hybrid DFT (HSE06) run on tetragonal Sr₂Cu₂HgO₂Se₂ in I4/mmm, no. 139 finished: elastic tensor component C33 = 80.68 GPa, elastic tensor component C44 = 18.06 GPa, Poisson's ratio ν_H in the Hill approximation = 0.339, longitudinal wave speed c_L in a polycrystal = 3.889 km s⁻¹, aggregate shear-wave velocity V_S = 1.918 km s⁻¹, Debye temperature (elastic) = 240.7 K
DFT-PBEsol run on trigonal TiV₂MoN₄ in P3m1, no. 156 finished: elastic tensor component C33 = 819.2 GPa, elastic tensor component C44 = 257.0 GPa, Poisson's ratio ν_H in the Hill approximation = 0.221, longitudinal wave speed c_L in a polycrystal = 9.701 km s⁻¹, aggregate shear-wave velocity V_S = 5.807 km s⁻¹, Debye temperature (elastic) = 919.2 K
DFT-PBEsol run on VZn3Ga3 in R-3m finished: elastic tensor component C33 = 187.6 GPa, elastic tensor component C44 = 50.58 GPa, Poisson's ratio ν_H in the Hill approximation = 0.250, longitudinal wave speed c_L in a polycrystal = 5.191 km s⁻¹, aggregate shear-wave velocity V_S = 2.997 km s⁻¹, Debye temperature (elastic) = 398.6 K
DFT-PBEsol run on rhombohedral Ti₂PtAl₃ in R-3m, no. 166 finished: elastic tensor component C33 = 310.1 GPa, elastic tensor component C44 = 96.59 GPa, Poisson's ratio ν_H in the Hill approximation = 0.234, longitudinal wave speed c_L in a polycrystal = 6.426 km s⁻¹, aggregate shear-wave velocity V_S = 3.787 km s⁻¹, Debye temperature (elastic) = 502.0 K
DFT-PBEsol run on V2Al3 in P4/m finished: elastic tensor component C33 = 192.3 GPa, elastic tensor component C44 = 119.5 GPa, Poisson's ratio ν_H in the Hill approximation = 0.262, longitudinal wave speed c_L in a polycrystal = 7.598 km s⁻¹, aggregate shear-wave velocity V_S = 4.314 km s⁻¹, Debye temperature (elastic) = 590.7 K
DFT-PBEsol run on tetragonal SrMgGaGe₂ in I-4m2, no. 119 finished: elastic tensor component C33 = 82.99 GPa, elastic tensor component C44 = 15.87 GPa, Drude plasma energy ħω_p averaged over directions = 4.702 eV, free-carrier plasma energy in the ab plane = 3.329 eV, Drude ħω_p (c-axis component) = 6.645 eV, product of resistivity and electron mean free path, averaged over directions = 18.07 10⁻¹⁶ Ω m²
DFT-PBEsol run on hexagonal VNb₄N₅ in P-6m2, no. 187 finished: elastic tensor component C33 = 818.4 GPa, elastic tensor component C44 = 231.4 GPa, Poisson's ratio ν_H in the Hill approximation = 0.225, longitudinal wave speed c_L in a polycrystal = 8.943 km s⁻¹, aggregate shear-wave velocity V_S = 5.325 km s⁻¹, Debye temperature (elastic) = 808.4 K
hybrid DFT (HSE06) run on tetragonal Ta₂NbC₂Si in I4mm, no. 107 finished: elastic tensor component C33 = 368.6 GPa, elastic tensor component C44 = 87.61 GPa, Poisson's ratio ν_H in the Hill approximation = 0.257, longitudinal wave speed c_L in a polycrystal = 6.215 km s⁻¹, aggregate shear-wave velocity V_S = 3.555 km s⁻¹, Debye temperature (elastic) = 488.9 K
DFT-PBEsol run on trigonal KLiPtF₆ in P312, no. 149 finished: elastic tensor component C33 = 39.67 GPa, elastic tensor component C44 = 14.58 GPa, Poisson's ratio ν_H in the Hill approximation = 0.305, longitudinal wave speed c_L in a polycrystal = 3.237 km s⁻¹, aggregate shear-wave velocity V_S = 1.714 km s⁻¹, Debye temperature (elastic) = 229.0 K
DFT-PBEsol run on tetragonal CsSrSb in P4/nmm, no. 129 finished: elastic tensor component C33 = 26.78 GPa, elastic tensor component C44 = 4.46 GPa, Poisson's ratio ν_H in the Hill approximation = 0.301, longitudinal wave speed c_L in a polycrystal = 2.523 km s⁻¹, aggregate shear-wave velocity V_S = 1.347 km s⁻¹, Debye temperature (elastic) = 124.7 K
hybrid DFT (HSE06) run on tetragonal NbSiBi in P4/nmm, no. 129 finished: elastic tensor component C33 = 206.6 GPa, elastic tensor component C44 = 105.1 GPa, Poisson's ratio ν_H in the Hill approximation = 0.205, longitudinal wave speed c_L in a polycrystal = 5.181 km s⁻¹, aggregate shear-wave velocity V_S = 3.155 km s⁻¹, Debye temperature (elastic) = 387.6 K
DFT-PBEsol run on tetragonal TaV₂N₃ in P4/mmm, no. 123 finished: elastic tensor component C33 = 499.7 GPa, elastic tensor component C44 = 72.45 GPa, Poisson's ratio ν_H in the Hill approximation = 0.343, longitudinal wave speed c_L in a polycrystal = 7.139 km s⁻¹, aggregate shear-wave velocity V_S = 3.493 km s⁻¹, Debye temperature (elastic) = 527.9 K